Relaxed structures from a DFT study of interstitial H near the interface of GeO2 on Ge(001)

They can include metastable forms and reference structures, such as a clean host or a free molecule. Learned potentials proposed many of the starting structures, and made any amorphous part.

A periodic cell (Ge124H7O63, charge -1), relaxed in r2SCAN:
194
Lattice="11.3532 0 0 0 11.3532 0 0.4811 -0.3806 28.5721" pbc="T T T"
O 4.995 4.818 0.099
H 4.344 9.27 0.057
O 5.778 0.556 0.585
O 3.153 2.81 0.811
O 8.567 8.213 0.781
H 11.135 5.406 1.004
Ge 7.206 1.356 1.309
Ge 2.022 7.428 1.282
Ge 9.748 9.46 1.307
Ge 1.963 1.635 1.445
Ge 4.271 4.013 1.505
Ge 10.175 4.342 1.532
Ge 3.857 9.156 1.484
Ge 7.443 7.098 1.659
Ge 8.594 11.174 2.647
Ge 2.934 5.618 2.74
Ge 0.186 8.385 2.652
Ge 3.049 11.164 2.708
Ge 0.173 2.733 2.759
Ge 5.909 2.776 2.824
Ge 5.726 8.34 2.859
Ge 8.735 5.579 3.026
Ge 10.063 1.242 4.09
Ge 1.517 9.862 4.149
Ge 4.489 1.24 4.157
Ge 1.549 4.181 4.193
Ge 7.183 9.841 4.172
Ge 7.253 4.147 4.316
Ge 4.388 6.886 4.275
Ge 10.214 7.029 4.263
Ge 3.019 2.706 5.533
Ge 8.701 2.667 5.604
Ge 2.956 8.402 5.582
Ge 8.675 8.437 5.568
Ge 0.107 11.236 5.591
Ge 5.804 5.522 5.712
Ge 0.198 5.564 5.686
Ge 5.851 11.237 5.661
Ge 1.566 1.314 6.966
Ge 10.101 4.114 7.03
Ge 7.272 6.999 7.005
Ge 4.401 9.799 7.018
Ge 10.065 9.823 7.047
Ge 7.283 1.286 7.067
Ge 4.39 4.078 7.074
Ge 1.604 6.983 7.079
Ge 2.977 -0.11 8.391
Ge 0.181 2.711 8.442
Ge 8.665 5.552 8.409
Ge 5.849 8.392 8.436
Ge 5.842 2.687 8.474
Ge 3.002 5.54 8.492
Ge 11.494 8.387 8.454
Ge 8.679 11.226 8.501
Ge 7.272 4.145 9.847
Ge 1.593 9.814 9.828
Ge 4.382 1.272 9.857
Ge 10.13 1.296 9.886
Ge 1.569 4.115 9.908
Ge 4.468 6.955 9.874
Ge 10.065 6.952 9.862
Ge 7.238 9.802 9.902
Ge 3.037 8.413 11.236
Ge 0.206 -0.148 11.278
Ge 5.781 -0.134 11.282
Ge 3.028 2.711 11.32
Ge 8.682 2.727 11.259
Ge 5.844 5.502 11.298
Ge 11.469 5.538 11.292
Ge 8.662 8.364 11.309
Ge 7.133 1.402 12.613
Ge 1.608 6.984 12.6
Ge 1.63 1.237 12.726
Ge 7.226 6.933 12.729
Ge 10.145 9.783 12.687
Ge 4.503 4.058 12.774
Ge 10.075 4.112 12.755
Ge 4.383 9.813 12.762
Ge 8.591 -0.068 13.846
Ge 3 5.557 14
Ge 11.558 2.656 14.095
Ge 5.775 8.336 14.147
Ge 0.32 8.395 14.112
Ge 8.723 5.628 14.168
Ge 3.034 -0.11 14.278
Ge 6.1 2.9 14.302
Ge 9.988 1.239 15.346
Ge 7.338 9.805 15.307
Ge 1.701 4.084 15.43
Ge 10.304 6.937 15.509
Ge 4.628 1.275 15.552
Ge 4.226 6.985 15.581
Ge 1.594 9.801 15.73
Ge 7.746 4.803 16.248
Ge 9.221 8.884 16.527
Ge 10.878 10.768 16.683
Ge 3.369 2.946 16.858
Ge 9.085 2.903 16.893
Ge 11.482 5.205 16.87
Ge 6.053 11.112 16.872
Ge 5.549 5.492 16.959
H 8.496 5.777 17.233
Ge 2.978 8.395 17.298
O 10.557 3.768 17.37
O 4.538 4.14 17.486
H 6.966 0.593 17.772
O 8.423 8.705 18.123
H 0.718 5.687 18.174
O 10.794 0.159 18.315
O 5.846 6.589 18.346
O 8.513 2.175 18.423
O 2.525 2.474 18.357
Ge 4.733 9.745 18.411
O 2.132 7.439 18.624
O 3.949 -0.228 19.225
O 10.687 7.444 19.395
O 6.782 4.034 19.606
Ge 9.189 8.352 19.645
O 1.085 9.731 19.669
Ge 0.966 7.996 19.814
O 5.536 8.903 19.778
Ge 8.255 3.089 19.874
Ge 6.262 7.312 19.875
Ge 11.049 10.782 19.866
Ge 2.637 3.008 20.008
O 9.645 4.086 20.198
O 3.865 4.232 20.246
O 1.156 3.816 20.445
O 7.934 7.45 20.444
O 9.68 9.837 20.456
Ge 5.504 4.48 20.748
Ge 3.974 0.269 20.884
O 11.5 0.709 20.933
O 2.895 1.626 21.05
O 5.648 6.19 21.105
O 8.032 1.998 21.218
O 5.607 0.717 21.341
Ge 10.996 3.925 21.291
O 1.268 7.609 21.499
O 3.491 10.281 21.889
Ge 6.542 1.954 22.132
O 10.923 5.424 22.142
O 5.825 3.551 22.199
O 10.719 2.748 22.547
Ge 11.241 1.09 22.613
O 5.692 8.461 22.584
Ge 0.44 6.756 22.795
O 10.047 -0.002 23.218
Ge 4.414 9.543 23.165
O 3.4 2.828 23.62
O 10.451 7.582 23.618
O 1.28 0.966 23.67
O 7.707 6.446 23.699
O 6.952 1.568 23.768
Ge 6.113 7.199 23.758
O 1.705 6.287 23.917
H 3.898 3.554 24.015
O 4.667 6.174 23.969
O 3.221 8.663 24.091
O 5.013 10.852 24.16
Ge 2.082 2.224 24.584
Ge 9.242 6.744 24.603
Ge 3.19 6.981 24.56
O 7.917 10.384 24.611
Ge 6.551 0.125 24.655
Ge 9.522 -0.258 24.873
O 0.97 3.538 24.865
O 10.031 5.261 25.11
O 6.032 8.248 25.177
O 10.473 9.803 25.544
H 9.513 1 25.716
O 2.769 1.509 26.024
Ge 11.234 4.318 25.97
O 8.739 7.647 26.032
O 6.414 0.682 26.309
O 3.091 6.763 26.295
Ge 7.091 8.012 26.532
O 1.694 10.167 26.481
O 10.379 3.015 26.787
O 11.781 7.724 26.896
Ge 11.506 9.444 26.879
Ge 2.641 0.139 27.081
O 0.877 5.107 27.185
O 6.394 6.598 27.275
Ge 1.728 6.644 27.422
O 6.908 9.454 27.508
O 4.187 10.761 27.458
O 8.11 4.341 27.649
Ge 5.927 10.929 27.56
Ge 9.351 3.217 28.21
Ge 6.941 5.402 28.439
O 10.783 9.912 28.406
O 1.766 0.632 28.512
O 8.597 1.641 28.505

A periodic cell (Ge124H7O63, charge -1), relaxed in r2SCAN:
194
Lattice="11.3532 0 0 0 11.3532 0 0.4811 -0.3806 28.5721" pbc="T T T"
H 4.341 9.265 0.049
O 5.009 4.809 0.099
O 5.794 0.545 0.59
O 3.159 2.817 0.81
O 8.573 8.222 0.777
H 11.136 5.421 1.01
Ge 7.211 1.36 1.312
Ge 2.026 7.428 1.28
Ge 9.756 9.467 1.303
Ge 1.963 1.645 1.433
Ge 4.277 4.017 1.507
Ge 10.177 4.352 1.528
Ge 3.857 9.16 1.477
Ge 7.448 7.106 1.653
Ge 0.189 8.391 2.648
Ge 8.605 11.184 2.644
Ge 2.942 5.626 2.738
Ge 3.047 11.172 2.695
Ge 0.179 2.745 2.752
Ge 5.913 2.781 2.826
Ge 5.73 8.351 2.847
Ge 8.737 5.591 3.021
Ge 10.07 1.258 4.083
Ge 1.518 9.874 4.14
Ge 4.484 1.249 4.151
Ge 1.551 4.194 4.188
Ge 7.183 9.855 4.162
Ge 7.255 4.163 4.312
Ge 4.394 6.901 4.266
Ge 10.212 7.043 4.261
Ge 3.02 2.722 5.529
Ge 8.708 2.686 5.595
Ge 2.958 8.416 5.568
Ge 8.672 8.456 5.563
Ge 0.111 11.252 5.584
Ge 5.809 5.542 5.706
Ge 0.2 5.582 5.68
Ge 5.85 11.25 5.652
Ge 1.567 1.33 6.963
Ge 7.284 1.306 7.05
Ge 10.101 4.136 7.025
Ge 7.268 7.023 7.005
Ge 4.396 9.815 7.007
Ge 10.063 9.845 7.037
Ge 4.393 4.101 7.062
Ge 1.608 7.004 7.067
Ge 2.978 -0.094 8.387
Ge 0.182 2.734 8.435
Ge 8.672 5.583 8.405
Ge 0.144 8.412 8.436
Ge 5.831 8.411 8.434
Ge 8.675 -0.101 8.489
Ge 5.849 2.712 8.454
Ge 3.005 5.561 8.481
Ge 4.391 1.302 9.834
Ge 7.26 4.182 9.831
Ge 1.585 9.838 9.822
Ge 10.122 1.326 9.876
Ge 1.575 4.138 9.897
Ge 4.443 6.987 9.882
Ge 10.086 6.976 9.851
Ge 7.231 9.825 9.882
Ge 8.702 2.8 11.24
Ge 0.198 -0.116 11.265
Ge 5.769 -0.113 11.267
Ge 3.029 2.724 11.3
Ge 5.832 5.533 11.291
Ge 11.507 5.578 11.287
Ge 2.991 8.427 11.254
Ge 8.665 8.389 11.273
Ge 7.195 1.401 12.556
Ge 1.63 1.265 12.711
Ge 10.11 4.167 12.741
Ge 1.627 6.968 12.675
Ge 7.239 6.963 12.692
Ge 4.371 9.831 12.74
Ge 10.124 9.813 12.654
Ge 4.382 4.185 12.761
Ge 8.648 -0.003 13.858
Ge 0.252 2.72 14.085
Ge 5.827 2.72 14.118
Ge 5.825 8.403 14.086
Ge 11.565 8.372 14.085
Ge 8.662 5.596 14.155
Ge 3.132 5.759 14.204
Ge 2.98 -0.129 14.266
Ge 10.089 1.268 15.339
Ge 7.316 9.921 15.27
Ge 1.671 4.203 15.441
Ge 10.155 6.979 15.547
Ge 4.494 1.278 15.64
Ge 7.256 4.13 15.557
Ge 1.508 9.761 15.697
Ge 4.613 7.306 15.96
Ge 9.133 8.964 16.554
Ge 10.87 10.774 16.689
Ge 8.97 2.875 16.771
Ge 6.013 -0.191 16.88
Ge 3.31 3.063 16.905
Ge 11.357 5.28 16.857
H 5.588 8.209 16.928
Ge 5.712 5.412 16.963
O 10.119 4.093 17.307
Ge 2.871 8.452 17.329
O 4.5 4.235 17.537
H 6.896 0.697 17.756
H 0.564 5.688 18.201
O 8.368 8.798 18.165
O 10.868 0.193 18.309
O 8.519 2.128 18.328
Ge 4.732 9.684 18.345
O 2.511 2.495 18.392
O 6.559 6.173 18.35
O 2.049 7.467 18.636
O 4.059 11.08 19.26
O 10.656 7.542 19.4
O 6.691 3.726 19.593
O 5.459 8.639 19.616
Ge 9.168 8.449 19.675
Ge 8.26 2.957 19.831
Ge 6.388 7.17 19.78
O 1.099 9.784 19.772
Ge 0.935 8.046 19.859
Ge 11.063 10.847 19.884
Ge 2.621 2.96 20.068
O 9.614 3.992 20.2
O 3.856 4.165 20.346
O 1.134 3.757 20.505
O 7.955 7.538 20.515
O 9.666 9.94 20.461
Ge 5.529 4.363 20.756
Ge 3.999 0.215 20.909
O 11.443 0.804 20.942
O 5.726 6.081 21.015
O 2.88 1.543 21.054
O 8.083 1.853 21.179
Ge 10.954 3.893 21.316
O 5.616 0.651 21.421
O 1.246 7.609 21.524
O 3.494 10.231 21.909
Ge 6.612 1.882 22.134
O 10.88 5.436 22.088
O 5.91 3.487 22.23
Ge 11.204 1.107 22.644
O 10.681 2.77 22.625
O 5.677 8.404 22.577
Ge 0.416 6.73 22.797
O 10.036 -0.02 23.232
Ge 4.417 9.493 23.182
O 3.39 2.814 23.585
O 10.436 7.56 23.627
O 1.254 0.965 23.684
O 7.699 6.401 23.711
O 7.032 1.493 23.769
Ge 6.107 7.156 23.757
O 1.687 6.245 23.907
H 3.911 3.526 23.976
O 4.66 6.126 23.958
O 3.22 8.618 24.11
O 5.026 10.798 24.182
Ge 2.091 2.216 24.576
Ge 9.231 6.716 24.609
Ge 3.179 6.929 24.55
O 7.928 10.319 24.646
Ge 6.569 0.073 24.66
Ge 9.525 -0.296 24.888
O 1.004 3.542 24.89
O 10.042 5.239 25.102
O 6.023 8.211 25.172
O 10.502 9.774 25.538
H 9.507 0.955 25.741
O 2.804 1.493 26
Ge 11.239 4.303 25.976
O 8.733 7.62 26.038
O 6.423 0.661 26.304
O 3.087 6.7 26.285
Ge 7.085 7.999 26.526
O 1.715 10.158 26.49
O 10.381 2.997 26.785
O 11.799 7.714 26.905
Ge 11.527 9.433 26.881
Ge 2.652 0.142 27.078
O 0.855 5.097 27.21
O 6.385 6.592 27.281
Ge 1.733 6.621 27.426
O 6.9 9.438 27.505
O 4.192 10.772 27.486
O 8.122 4.348 27.643
Ge 5.934 10.923 27.564
Ge 9.356 3.218 28.206
Ge 6.949 5.4 28.438
O 10.796 9.913 28.402
O 1.765 0.659 28.494
O 8.596 1.647 28.506

A periodic cell (Ge124H7O63, charge +1), relaxed in r2SCAN:
194
Lattice="11.3532 0 0 0 11.3532 0 0.4811 -0.3806 28.5721" pbc="T T T"
O 4.965 4.833 0.088
H 4.298 9.312 0.065
O 5.768 0.556 0.556
O 3.129 2.811 0.807
O 8.541 8.227 0.764
H 11.105 5.423 1.007
Ge 7.183 1.358 1.308
Ge 2.014 7.438 1.312
Ge 9.73 9.463 1.304
Ge 1.948 1.637 1.457
Ge 4.246 4.019 1.495
Ge 10.147 4.356 1.535
Ge 3.835 9.179 1.499
Ge 7.413 7.112 1.637
Ge 8.569 11.175 2.645
Ge 2.914 5.616 2.748
Ge 0.155 8.387 2.659
Ge 3.019 11.174 2.734
Ge 0.144 2.739 2.752
Ge 5.877 2.777 2.819
Ge 5.702 8.346 2.857
Ge 8.696 5.592 3.017
Ge 10.034 1.25 4.085
Ge 4.461 1.249 4.168
Ge 1.515 4.183 4.194
Ge 7.154 9.847 4.173
Ge 1.482 9.865 4.156
Ge 7.219 4.156 4.307
Ge 4.362 6.894 4.274
Ge 10.174 7.034 4.266
Ge 2.982 2.711 5.538
Ge 8.666 2.674 5.595
Ge 2.921 8.403 5.58
Ge 8.638 8.442 5.575
Ge 11.422 11.241 5.591
Ge 5.773 5.527 5.708
Ge 0.157 5.567 5.684
Ge 5.819 11.24 5.664
Ge 1.526 1.315 6.968
Ge 10.056 4.12 7.028
Ge 7.228 7.006 7.011
Ge 4.358 9.804 7.017
Ge 10.026 9.831 7.049
Ge 7.248 1.296 7.061
Ge 4.356 4.087 7.068
Ge 1.564 6.987 7.074
Ge 11.485 2.712 8.436
Ge 8.618 5.557 8.412
Ge 5.794 8.396 8.44
Ge 2.93 11.24 8.396
Ge 5.803 2.693 8.466
Ge 2.965 5.544 8.482
Ge 11.454 8.392 8.451
Ge 8.634 11.236 8.497
Ge 4.344 1.278 9.845
Ge 1.543 9.815 9.839
Ge 10.078 1.304 9.886
Ge 1.528 4.118 9.884
Ge 7.213 4.154 9.851
Ge 4.403 6.966 9.882
Ge 10.02 6.958 9.855
Ge 7.191 9.81 9.891
Ge 5.721 -0.142 11.277
Ge 11.499 -0.143 11.277
Ge 2.96 2.695 11.297
Ge 8.649 2.761 11.259
Ge 5.794 5.529 11.305
Ge 11.438 5.541 11.265
Ge 2.972 8.411 11.264
Ge 8.609 8.371 11.293
Ge 7.138 1.359 12.582
Ge 1.522 6.982 12.623
Ge 1.576 1.234 12.722
Ge 4.351 4.13 12.737
Ge 10.058 4.141 12.739
Ge 7.185 6.952 12.729
Ge 10.072 9.791 12.676
Ge 4.339 9.809 12.772
Ge 8.56 -0.076 13.896
Ge 5.772 2.688 14.138
Ge 11.516 2.661 14.085
Ge 2.877 5.574 14.082
Ge 11.532 8.369 14.11
Ge 8.64 5.587 14.151
Ge 5.735 8.348 14.163
Ge 2.938 -0.153 14.272
Ge 10.003 1.215 15.357
Ge 7.274 9.823 15.362
Ge 1.554 4.091 15.518
Ge 7.205 4.137 15.514
Ge 4.191 6.995 15.599
Ge 10.141 6.961 15.555
Ge 4.447 1.225 15.664
Ge 1.505 9.736 15.725
Ge 9.121 8.9 16.646
Ge 8.867 2.853 16.749
Ge 10.866 10.769 16.734
Ge 5.572 5.422 16.803
Ge 3.272 3.004 16.928
Ge 11.272 5.251 16.903
Ge 5.972 11.106 16.923
O 9.929 4.156 17.262
Ge 2.884 8.343 17.317
O 4.512 4.165 17.46
H 6.838 0.599 17.858
H 6.983 6.787 18.081
O 6.105 6.403 18.237
O 8.312 8.504 18.229
O 11.026 0.298 18.289
O 8.423 2.155 18.329
H 0.446 5.594 18.279
Ge 4.609 9.739 18.428
O 2.512 2.571 18.479
O 2 7.367 18.597
O 3.897 -0.194 19.241
O 7.067 4.179 19.642
O 10.59 7.5 19.564
O 1.112 9.696 19.666
Ge 8.433 3.063 19.812
Ge 9.165 8.513 19.754
O 5.385 8.912 19.847
Ge 11.191 10.884 19.835
Ge 0.921 7.972 19.851
Ge 2.81 3.112 20.108
O 9.967 3.844 20.061
O 4.087 4.314 20.163
O 9.681 10.093 20.294
O 1.41 3.941 20.723
Ge 5.718 4.508 20.711
Ge 6.234 7.784 20.801
Ge 4.083 0.304 20.891
O 0.384 0.728 20.949
O 7.969 7.879 20.863
O 3.14 1.737 21.14
O 8.165 1.968 21.148
O 5.759 0.627 21.3
O 5.788 6.174 21.279
Ge 11.139 3.877 21.352
O 1.281 7.567 21.516
O 3.582 10.283 21.867
Ge 6.679 1.911 22.063
O 5.938 3.493 22.119
O 10.877 5.395 22.14
O 5.758 8.359 22.536
Ge 11.405 1.062 22.635
O 10.805 2.696 22.585
Ge 0.425 6.714 22.799
O 10.245 -0.093 23.189
Ge 4.45 9.557 23.171
O 10.441 7.556 23.608
O 1.459 0.98 23.667
O 7.054 1.555 23.715
O 3.502 2.916 23.729
O 7.734 6.335 23.726
Ge 6.143 7.037 23.841
O 1.7 6.269 23.923
O 4.657 6.11 23.987
O 3.303 8.607 24.039
O 5.146 10.811 24.123
H 4.022 3.579 24.198
O 8.018 10.377 24.538
Ge 6.673 0.13 24.631
Ge 2.171 2.256 24.636
Ge 9.278 6.704 24.633
Ge 3.179 6.941 24.579
Ge 9.637 -0.297 24.828
O 0.984 3.507 24.883
O 10.088 5.244 25.128
O 6.077 8.239 25.106
H 9.628 0.987 25.633
O 10.495 9.739 25.555
Ge 11.271 4.289 26.008
O 8.743 7.63 26.024
O 2.813 1.536 26.089
O 6.488 0.676 26.275
O 3.11 6.772 26.307
O 1.702 10.183 26.45
Ge 7.099 8.005 26.52
O 10.384 3.005 26.812
O 0.462 7.709 26.907
Ge 11.539 9.429 26.896
Ge 2.664 0.127 27.092
O 0.928 5.084 27.203
O 6.379 6.576 27.203
O 4.224 10.73 27.359
Ge 1.75 6.632 27.459
O 6.912 9.451 27.464
Ge 5.949 10.939 27.526
O 8.089 4.339 27.635
Ge 9.329 3.222 28.216
Ge 6.916 5.405 28.415
O 10.802 9.905 28.411
O 1.793 0.562 28.538
O 8.58 1.645 28.51

A periodic cell (Ge124H7O63, net moment 1 μB), relaxed in r2SCAN:
194
Lattice="11.3532 0 0 0 11.3532 0 0.4811 -0.3806 28.5721" pbc="T T T"
O 5.006 4.828 0.105
H 4.348 9.276 0.051
O 5.792 0.562 0.582
O 3.16 2.827 0.819
O 8.575 8.231 0.782
H 11.143 5.428 1.014
Ge 7.212 1.368 1.306
Ge 2.03 7.435 1.279
Ge 9.759 9.474 1.306
Ge 1.966 1.652 1.438
Ge 4.279 4.028 1.509
Ge 10.179 4.359 1.524
Ge 3.861 9.168 1.478
Ge 7.449 7.113 1.651
Ge 0.193 8.396 2.649
Ge 8.604 11.191 2.645
Ge 2.943 5.636 2.743
Ge 3.051 11.179 2.698
Ge 0.178 2.753 2.753
Ge 5.916 2.788 2.825
Ge 5.732 8.358 2.849
Ge 8.74 5.596 3.018
Ge 10.069 1.265 4.084
Ge 1.52 9.881 4.141
Ge 4.487 1.257 4.151
Ge 1.55 4.201 4.189
Ge 7.184 9.862 4.163
Ge 7.258 4.17 4.31
Ge 4.396 6.911 4.27
Ge 10.215 7.046 4.259
Ge 3.021 2.73 5.529
Ge 8.707 2.692 5.597
Ge 2.959 8.427 5.574
Ge 8.674 8.46 5.56
Ge 0.11 11.257 5.585
Ge 5.812 5.55 5.705
Ge 0.199 5.587 5.682
Ge 5.851 11.258 5.654
Ge 1.568 1.335 6.961
Ge 10.099 4.143 7.028
Ge 7.272 7.029 7.005
Ge 4.398 9.825 7.012
Ge 10.062 9.848 7.035
Ge 7.282 1.312 7.052
Ge 4.394 4.11 7.06
Ge 1.606 7.011 7.068
Ge 2.975 -0.086 8.396
Ge 0.179 2.736 8.438
Ge 8.668 5.588 8.414
Ge 5.84 8.42 8.437
Ge 11.491 8.415 8.441
Ge 8.673 -0.097 8.489
Ge 5.847 2.723 8.456
Ge 3.007 5.573 8.48
Ge 4.397 1.308 9.836
Ge 7.27 4.17 9.839
Ge 1.584 9.834 9.822
Ge 10.125 1.321 9.874
Ge 1.575 4.145 9.887
Ge 4.453 6.992 9.88
Ge 10.085 6.977 9.861
Ge 7.237 9.831 9.89
Ge 0.191 -0.123 11.27
Ge 5.775 -0.103 11.276
Ge 3.017 2.729 11.297
Ge 8.73 2.818 11.261
Ge 5.852 5.547 11.295
Ge 11.47 5.547 11.302
Ge 3.014 8.443 11.257
Ge 8.669 8.396 11.292
Ge 7.214 1.401 12.556
Ge 1.588 7.002 12.625
Ge 1.611 1.275 12.698
Ge 4.41 4.163 12.74
Ge 7.192 7.023 12.703
Ge 10.123 9.823 12.681
Ge 10.032 4.231 12.803
Ge 4.341 9.889 12.752
Ge 8.633 -0.013 13.896
Ge 11.547 2.725 14.042
Ge 5.832 2.703 14.123
Ge 2.958 5.61 14.103
Ge 0.248 8.405 14.103
Ge 5.741 8.429 14.126
Ge 2.965 -0.083 14.285
Ge 8.243 6.049 14.692
Ge 7.338 9.86 15.31
Ge 10.11 1.261 15.357
Ge 1.617 4.089 15.484
Ge 7.192 4.067 15.625
Ge 4.301 7.017 15.613
H 7.35 6.983 15.61
Ge 10.279 7.021 15.616
Ge 4.521 1.263 15.666
Ge 1.564 9.783 15.725
Ge 9.221 8.995 16.601
Ge 8.964 2.861 16.779
Ge 10.92 10.81 16.751
Ge 3.297 3.017 16.942
Ge 11.372 5.245 16.909
Ge 5.598 5.405 16.935
Ge 6.038 11.114 16.902
O 10.01 4.18 17.286
Ge 2.961 8.385 17.276
O 4.347 4.307 17.579
H 6.905 0.618 17.822
O 6.323 6.4 18.227
O 8.406 8.832 18.183
O 8.498 2.134 18.333
H 0.598 5.566 18.267
O 10.88 0.222 18.368
O 2.486 2.444 18.412
Ge 4.71 9.706 18.392
O 2.084 7.425 18.566
O 3.967 11.078 19.241
O 10.675 7.494 19.351
O 6.739 3.867 19.559
Ge 9.197 8.407 19.678
O 5.502 8.732 19.661
O 1.117 9.734 19.685
Ge 8.26 3 19.822
Ge 6.35 7.207 19.779
Ge 0.961 7.997 19.799
Ge 11.098 10.804 19.913
Ge 2.613 2.947 20.082
O 9.647 3.99 20.177
O 3.858 4.144 20.324
O 1.138 3.761 20.505
O 7.961 7.47 20.461
O 9.722 9.869 20.5
Ge 5.523 4.385 20.735
Ge 3.984 0.212 20.905
O 11.52 0.728 20.988
O 5.67 6.11 20.982
O 2.877 1.541 21.08
O 8.061 1.886 21.152
O 5.616 0.674 21.33
Ge 10.96 3.886 21.324
O 1.259 7.57 21.47
O 3.508 10.208 21.883
Ge 6.594 1.887 22.109
O 10.879 5.424 22.101
O 5.908 3.499 22.195
O 10.682 2.742 22.608
O 5.693 8.401 22.575
Ge 11.23 1.088 22.67
Ge 0.429 6.728 22.777
O 10.041 -0.018 23.249
Ge 4.427 9.486 23.172
O 3.404 2.824 23.599
O 10.454 7.568 23.607
O 1.274 0.967 23.715
O 7.011 1.495 23.741
O 7.714 6.416 23.705
Ge 6.121 7.165 23.77
O 1.705 6.25 23.881
H 3.926 3.534 23.993
O 4.676 6.131 23.961
O 3.228 8.619 24.101
O 5.027 10.817 24.139
Ge 3.189 6.93 24.545
Ge 6.565 0.079 24.648
Ge 2.106 2.229 24.596
Ge 9.249 6.731 24.601
O 7.925 10.329 24.64
Ge 9.521 -0.292 24.903
O 1.006 3.552 24.885
O 10.055 5.255 25.1
O 6.031 8.229 25.175
O 10.492 9.774 25.55
H 9.496 0.957 25.757
O 2.817 1.517 26.025
Ge 11.246 4.314 25.975
O 8.744 7.632 26.031
O 6.413 0.67 26.29
O 3.089 6.702 26.278
Ge 7.099 8.014 26.527
O 1.711 10.18 26.48
O 10.383 3.008 26.782
O 0.455 7.725 26.91
Ge 11.532 9.444 26.885
Ge 2.658 0.15 27.082
O 0.86 5.104 27.213
O 6.394 6.607 27.279
Ge 1.739 6.627 27.422
O 6.913 9.453 27.505
O 4.196 10.767 27.479
O 8.12 4.353 27.644
Ge 5.937 10.932 27.557
Ge 9.358 3.226 28.201
Ge 6.95 5.411 28.435
O 10.808 9.921 28.411
O 1.773 0.654 28.505
O 8.603 1.653 28.507
